First-principles data

Crystal & Symmetry & Method & Mean atomic volume [Å3/atom] \\
\hline
HfTi5N6 & P4/mmm & r²SCAN+SOC & 10 \\